Computed values

Formula & Space group & Case & Theory & Remark & Result \\
\hline
monoclinic hafnium oxide & - & Mg$_{\mathrm{Hf}}$-Sc$_{\mathrm{Hf}}$ associate, charge 0, spin 1/2, about C1 symmetry, nucleus: O with 2 Hf at 2.01 to 2.09 Å and 1 Sc at 2.10 Å, 2.56 Å from the atom with the most spin & hybrid DFT (HSE06) & - & oxygen-17 hyperfine interaction tensor eigenvalue closest to zero -2.20 MHz; ¹⁷O HFC principal value A$_{ii}$ (second largest in magnitude) -2.35 MHz; principal component of A(¹⁷O) with the largest absolute value -28.3 MHz; core-polarisation term of the isotropic ¹⁷O HFCC 7.15 MHz \\
amorphous GaZnO_x (Ga/Zn = 1/5) & - & H atom (of a hydroxyl; nearest O at 0.975 and 2.38 Å; its O has Zn at 2.00 Å (which has 4 O), Zn at 2.01 Å (4 O), Zn at 2.04 Å (4 O)) at interstitial H (charge -1; as a hydroxyl; nearest metals Zn at 2.2 Å, Zn at 2.4 Å, Zn at 2.4 Å, Zn at 2.4 Å and Zn at 2.8 Å) & DFT (r2SCAN) & such values missed their lab check, which had only other elements; a learned potential made the glass; it may ionize in a larger cell; metals trap two of the electrons, and in HSE06 such forms are almost never as stable as charge +1; includes a lasting rearrangement of the glass & nuclear quadrupole coupling constant C_Q of ²H 0.272 MHz; asymmetry parameter of the nuclear quadrupole interaction 0.04 \\
gas-phase protolytic ligand exchange between NbBr5 and (CH3)2NNH2 forming Nb(CH3N(CH3)NH)Br4 and HBr & - & - & PBE0-D3(BJ)//ωB97X-D3(BJ) & the same calculation in ωB97M-V missed its lab check on transition metals' reaction enthalpies & enthalpy change from reactants to products at 298 K -35.1 kJ/mol \\
*SiHCH3 → *SiCH3 + *H on Mo5Si3(110) (Si-terminated) & - & - & rev-vdW-DF2 & not checked against measurements & reaction energy at infinite separation of the adsorbed species -0.30 eV \\
monoclinic ZrO2 & P21/c & Cl on O's site next to Ta on Zr's site, charge 0, spin 1, on the O site with 3 Zr at a mean 2.09 Å, about C1 symmetry, nucleus: O with 3 Zr at 2.15 to 2.21 Å and 1 Ta at 2.16 Å, 2.16 Å from the atom with the most spin & PBEsol on HSE06 geometries & the sign means little, as η is near 1 & C$_Q$(¹⁷O) -1.00 MHz \\
amorphous indium gallium zinc oxide with an atomic ratio of In:Ga:Zn = 5:1:3 & - & O atom (bonded to 2 In and 1 Ga; 2.85 Å from the defect) at interstitial H (charge -1; as H on metal; nearest metals In at 2.0 Å, In at 2.0 Å, Zn at 2.6 Å, Zn at 3.0 Å and Ga at 3.2 Å) & HSE06 on r2SCAN geometries & such values missed their lab check; a learned potential made the glass; usually not the lowest form at this charge; the sign means little, as η is near 1 & C_Q(¹⁷O) 3.15 MHz \\
cubic yttrium oxide & - & Si$_{\mathrm{Y}}$-H$_{\mathrm{i}}$ associate, charge +1, spin 1/2, on the Y site with 6 O at a mean 2.28 Å, about C1 symmetry, nucleus: O with 1 Si at 1.66 Å and 3 Y at 2.37 to 2.68 Å, 1.66 Å from the atom with the most spin & hybrid DFT (HSE06) & this charge is never the stable one & oxygen-17 hyperfine interaction tensor eigenvalue closest to zero -33.1 MHz; ¹⁷O HFC principal value A$_{ii}$ (second largest in magnitude) -33.5 MHz; principal component of A(¹⁷O) with the largest absolute value -58.1 MHz; core-polarisation term of the isotropic ¹⁷O HFCC 5.91 MHz \\
Lu2Au2In & P4/mbm & (100) top surface, current along [001], single crystal with fully diffuse surfaces & RPBE + a Boltzmann size-effect model & not checked against measurements; its bulk resistivity comes from a calculation that missed its lab check; the phonons aren't converged; the lattice has imaginary phonons at 295 K in one or more functionals & 295 K resistivity of a square nanowire, 5 nm × 5 nm cross-section 29.8 uOhm cm; 295 K resistivity of a square nanowire, 10 nm × 10 nm cross-section 26.5 uOhm cm; 295 K resistivity of a square nanowire, 20 nm × 20 nm cross-section 24.8 uOhm cm \\
heavily carbon-doped GaAlAs$_2$ (P-4m2) with 12.5% gallium-site substitution (1.4×10²¹ cm⁻³) & - & atomically ordered alloy, neutral dopants on a regular lattice, r2SCAN cell of the dopant-free crystal, SOC off & TASK on r2SCAN geometries & not checked against measurements; its carriers are neither clearly free nor bound & calculated ⟨E⟩ − E$_v$ of the majority-spin impurity band in the bandgap 1.31 eV; calculated low-energy edge of the spin-majority impurity band (IB) in the forbidden gap, measured from the VB top 0.72 eV; calculated top of the spin-up (majority) in-gap impurity band, referenced to the valence band top 1.46 eV; electron filling of the in-gap majority-spin dopant band 86 %; projection of the spin-up (majority) in-gap impurity band onto the C atom 22 %; contribution of the atoms neighboring C to the majority-spin in-gap impurity band 40 % \\
amorphous indium gallium zinc oxide with an atomic ratio of In:Ga:Zn = 3:2:1 & - & Ga atom (bonded to 5 O; 3.64 Å from the defect) at an O vacancy (charge 0; the missing O was bonded to 1 In and 2 Ga; nearest metals Ga at 1.5 Å, In at 1.9 Å, Ga at 2.2 Å, Ga at 3.4 Å and Ga at 3.5 Å) & HSE06 on r2SCAN geometries & such values missed their lab check; a learned potential made the glass & nuclear quadrupole coupling constant C_Q of ⁷¹Ga 12.7 MHz \\
HNMe2 adsorbed on AlN(0001), with OH on three in four of the top Al atoms and H2O on the rest & - & coverage 1.00 per nm², intact & r2SCAN+rVV10 & the slab has an unscreened polarization field; the surface is metastable, as it has a lower form; at best metastable, as a reacted form is lower in r2SCAN+rVV10 & minimum H-bond length, surface O-H···N (H···acceptor distance) 1.70 angstrom \\
zircon-type hafnium silicate & - & La$_{\mathrm{Hf}}$, charge 0, spin 1/2, about C1 symmetry, nucleus: Hf with 8 O at 2.03 to 2.30 Å, 2.09 Å from the atom with the most spin & r2SCAN on HSE06 geometries & the defect's images may have set the spin's place; the isotropic part lacks core polarization & A$_{iso}$(¹⁷⁷Hf) -15.8 MHz; ¹⁷⁷Hf anisotropic hyperfine parameter b (A∥ = a + 2b) -0.54 MHz \\
amorphous In-Ga-Zn oxide (In:Ga:Zn = 1:3:6) & - & Zn atom (neighbours O at 1.89, 2.04 and 2.06 Å; H at 1.66 Å; nearest metal Zn at 2.68 Å; 1.66 Å from the defect) at an O vacancy holding one H (charge +1; as H on metal; the missing O was bonded to 4 Zn; nearest metals Zn at 2.0 Å, Zn at 2.0 Å, Zn at 2.9 Å, Zn at 2.9 Å and Zn at 3.3 Å) & LAK on r2SCAN geometries & such values missed their lab check; a learned potential made the glass; the sign means little, as η is near 1 & ⁶⁷Zn quadrupole coupling C_Q (eQV_zz/h) 17.9 MHz; asymmetry parameter of the nuclear quadrupole interaction 0.95 \\
wurtzite GaN & P63mc & As on N's site next to Fe on Ga's site, charge +1, spin 2, about C3v symmetry, nucleus: Ga with 4 N at 1.92 to 1.98 Å, 2.85 Å from the atom with the most spin, mean of 3 alike & PBEsol on HSE06 geometries & may be spin-contaminated & Voronoi atomic spin population ρ 0.007 electrons \\
IGZO (InGaZnO$_4$) & P2/m & N$_{\mathrm{O}}$-Sn$_{\mathrm{In}}$ associate, cation-ordered cell, In site with 6 O neighbours (mean In–O 2.19 Å), O site with 1 Ga + 3 In neighbours (mean 2.15 Å), total moment 1 μB at q = +3 and 2 μB at q = +2, metastable configuration at q = +2 & DD-r2SCAN & it has rearranged away from the named sites; one charge is never the lowest (negative U); the pair isn't bound at some charges; one vibration describes it poorly; such barriers missed their lab check, and real ones can be far lower & classical hole-capture energy barrier from the crossing of the configuration-coordinate curves, initial charge +2 1.26 eV \\
bare Ru(0001) & - & band of the C-H stretch of CH3 bonded to N (the highest in wavenumber of 3 such; 2 modes per cell) at the reacting site after the step SiMe3* → SiMe2* + Me* (earlier: SiMe3(NMe2) dissociates at its bond to NMe2), 1.0 nm² cell & DFT-PBEsol & not checked against measurements; the product may have lower forms & I$_{IR}$ per cell (E ⊥ surface) 39 km/mol \\